Computed values

crystal; symmetry; system; method; remark; result; experiment
thortveitite-type manganese(II) pyrophosphate; -; -; WC; not the ground state; calculated energy band gap 1.91 eV; -
r-BN; R3m; sheet, 5 layers; rev-vdW-DF2; doubtful; electron affinity (EA) 1.62 eV; BN (cubic, F-43m): electron affinity = -0.3 eV
Sc2InAlN4; Pmm2; Sn substituting for Al, 1 in 4; GGA-PBEsol; -; energy of substitution 3.45 eV; -
IrCoNiAl3; P4mm; -; GGA-PBEsol; -; "elastic tensor component C13 161.3 GPa; elastic tensor component C33 266.5 GPa; elastic tensor component C44 135.2 GPa; highest spin magnetic moment among all atomic sites 0.469 μ_B; isotropic Poisson ratio (VRH) 0.281"; -